Computed values

HISS gives Be2Zn3CdTe6 (space group P1) an isotropic aggregate V_P of 4.058 km s⁻¹, a polycrystalline shear wave velocity of 2.276 km s⁻¹ and a Debye temperature (elastic) of 250.9 K. PBEsol predicts that NbPt (space group P4/mmm, #123) (on the lattice of NbRh) has a density of states within about 0.2 eV of the Fermi energy of 0.697 states/eV per atom and a mean Fermi velocity ⟨v_F⟩ of 5.933 10⁵ m/s. r²SCAN predicts that PdCu2Al (space group F-43m) has a frequency of the lowest Γ-point optical mode (negative values denote imaginary frequencies) of 148.4 cm⁻¹. TASK predicts that glaserite-type K3NaMo2O8 (space group P-3m1, #164) has a calculated bandgap of 5.47 eV. SevenNet-0 (machine-learned potential) predicts that CaB2S4 (space group Cccm, #66) has a volume per atom of 18.0 Å³/atom. LC-ωPBE+SOC gives trigonal AgC2N3 (space group P3121, #152) (+2% uniaxial strain along [1-100]) a calculated bandgap of 9.57 eV. In the lab, unstrained MoGe2 (β, I4/mmm) shows a = 3.313, c = 8.195 Å (X-ray diffraction). In the lab, unstrained MoGe2 (β, MoSi2 type, I4/mmm) shows a density of 8.91 g/cm³ (X-ray). r²SCAN gives C11b MoGe2 (-1.6% uniaxial strain along [001]) a unit-cell parameter a of 3.330 Å, a c lattice constant of 8.059 Å, a density of 8.966 g cm⁻³, a mean nearest-neighbor separation of 2.641 Å, a shortest Ge–neighbor distance in the first coordination shell of 2.615 Å and a longest Ge–neighbour distance in the first coordination sphere of 2.747 Å. PBEsol predicts that NaLa2TaO6 (space group P21/c, #14) (+0.75% shear strain between [010] and [100]) has a frequency of the lowest Γ-point optical mode (negative values denote imaginary frequencies) of 58.59 cm⁻¹.